Computed values

Pd₈AuSn₆ (space group R3̄), platinum dopant on a palladium site (12-fold site), sublattice concentration 1/16 | MS1 | density of states within about 0.4 eV of the Fermi energy 0.382 states/eV per atom
CuAlSSe (space group Cc), As substituting for S, 1 in 10 | r2SCAN | length of lattice vector a 7.725 Å | length of lattice vector b 7.732 Å | lattice constant c 6.618 Å | average distance from the dopant site to its 4 nearest neighbors 2.360 Å | atomic volume change ΔΩ/Ω0 0.981 %